Simulation summary

## Mg₂CdO₃ (C2/m, #12), (100) biaxial strain, ε = +0.75%
DFT-PBEsol results
mean electron mass: 0.26 m_e

## MgAl2S2Se2 (R-3m), -1.6% biaxial strain in the (0001) plane
DFT (LDA) results
mean electron mass: 0.42 m_e

## cubic LaAlO₃ (Pm3̄m, #221), (001) biaxial strain, ε = -0.5%
LAK results
mean electron mass: 0.55 m_e

## BiSbSe₂Te (R3m, #160)
PBE+D3(BJ) results
mean electron mass: 0.12 m_e

## GaIn₆P₇ (R3m, #160)
DFT-PBEsol results
mean electron mass: 0.06 m_e

## GeSiN₂O (Cm, #8)
DFT-PBE results
mean electron mass: 0.45 m_e

## Pb2TiMnO6 (Fm-3m)
DFT (LDA) results
remark: not the ground state; doubtful
mean electron mass: 0.66 m_e

## CdZnSnGeO₆ (R3, #146), under +1.8% shear between [0001] and [11̄00]
DFT-PBEsol results
mean electron mass: 0.19 m_e

## 3R-MoSSe (R3m), -1% uniaxial strain along [11-20]
rev-vdW-DF2 results
remark: doubtful
mean electron mass: 0.63 m_e

## AlB3N2P2 (R3m), at 6 GPa
DFT-PBE results
mean electron mass: 0.40 m_e

## 24R-SiC (R3m, #160)
GFN1-xTB (tight binding) results
mean electron mass: 0.58 m_e
expt.: SiC (alpha, wurtzite, P63mc): electron mass = 0.6 m_e (300 K)

## MgPb₂Se₂Te (Imm2, #44)
DFT-PBEsol results
mean electron mass: 0.18 m_e